According to binary-encounter-Bethe (BEB) theory on G0W0 levels//ωB97X-D3(BJ), gaseous Nb(NtBu)F (name: (tert-butylimido)fluoroniobium) (remark: not checked against measurements) has a total electron ionization cross section at 8 eV of 0.188 Å², a total electron ionization cross section at 10 eV of 0.836 Å², a total electron ionization cross section at 12 eV of 1.80 Å², a total electron ionization cross section at 15 eV of 4.01 Å², a total electron ionization cross section at 20 eV of 8.61 Å² and a total electron ionization cross section at 30 eV of 14.8 Å².

According to binary-encounter-Bethe (BEB) theory on G0W0 levels//ωB97X-D3(BJ), gaseous TiF(NH2) (name: amidofluorotitanium) (remark: not checked against measurements) has a total electron ionization cross section at 8 eV of 0.0930 Å², a total electron ionization cross section at 10 eV of 0.399 Å², a total electron ionization cross section at 12 eV of 0.914 Å², a total electron ionization cross section at 15 eV of 1.78 Å², a total electron ionization cross section at 20 eV of 3.48 Å² and a total electron ionization cross section at 30 eV of 5.72 Å².

According to binary-encounter-Bethe (BEB) theory on G0W0 levels//ωB97X-D3(BJ), gaseous GeH2(NMe3) (name: dihydrido(trimethylamine)germanium) (remark: not checked against measurements) has a total electron ionization cross section at 8 eV of 0.150 Å², a total electron ionization cross section at 10 eV of 0.974 Å², a total electron ionization cross section at 12 eV of 2.11 Å², a total electron ionization cross section at 15 eV of 3.89 Å², a total electron ionization cross section at 20 eV of 7.59 Å² and a total electron ionization cross section at 30 eV of 12.6 Å².

At the binary-encounter-Bethe (BEB) theory on G0W0 levels//ωB97X-D3(BJ) level, gaseous Nb(OMe)3 (name: trimethoxoniobium) (remark: not checked against measurements) shows a total electron ionization cross section at 8 eV of 1.12 Å², a total electron ionization cross section at 10 eV of 1.94 Å², a total electron ionization cross section at 12 eV of 3.01 Å², a total electron ionization cross section at 15 eV of 5.08 Å², a total electron ionization cross section at 20 eV of 9.27 Å² and a total electron ionization cross section at 30 eV of 15.2 Å².

According to binary-encounter-Bethe (BEB) theory on G0W0 levels//ωB97X-D3(BJ), gaseous Mo(EtCp) (name: (ethylcyclopentadienyl)molybdenum) (remark: not checked against measurements) has a total electron ionization cross section at 8 eV of 0.790 Å², a total electron ionization cross section at 10 eV of 2.42 Å², a total electron ionization cross section at 12 eV of 4.16 Å², a total electron ionization cross section at 15 eV of 7.44 Å², a total electron ionization cross section at 20 eV of 12.9 Å² and a total electron ionization cross section at 30 eV of 20.2 Å².

According to binary-encounter-Bethe (BEB) theory on Hartree-Fock orbitals with an ωB97M-V threshold, gaseous La(NMe2)2(OH) (name: bis(dimethylamido)(hydroxo)lanthanum) (remark: not checked against measurements) has a total electron ionization cross section at 8 eV of 0.169 Å², a total electron ionization cross section at 10 eV of 0.898 Å², a total electron ionization cross section at 12 eV of 1.87 Å², a total electron ionization cross section at 15 eV of 4.01 Å², a total electron ionization cross section at 20 eV of 8.72 Å² and a total electron ionization cross section at 30 eV of 15.6 Å².

According to binary-encounter-Bethe (BEB) theory on G0W0 levels//ωB97X-D3(BJ), gaseous In(C5Me5)Me2 (name: dimethyl(pentamethylcyclopentadienyl)indium) (remark: not checked against measurements) has a total electron ionization cross section at 8 eV of 0.405 Å², a total electron ionization cross section at 10 eV of 1.62 Å², a total electron ionization cross section at 12 eV of 3.21 Å², a total electron ionization cross section at 15 eV of 7.27 Å², a total electron ionization cross section at 20 eV of 16.1 Å² and a total electron ionization cross section at 30 eV of 28.3 Å².

At the binary-encounter-Bethe (BEB) theory on G0W0 levels//ωB97X-D3(BJ) level, gaseous Ca(allyl) (name: (allyl)calcium) (remark: not checked against measurements) shows a total electron ionization cross section at 8 eV of 1.75 Å², a total electron ionization cross section at 10 eV of 3.26 Å², a total electron ionization cross section at 12 eV of 4.45 Å², a total electron ionization cross section at 15 eV of 6.22 Å², a total electron ionization cross section at 20 eV of 8.79 Å² and a total electron ionization cross section at 30 eV of 11.8 Å².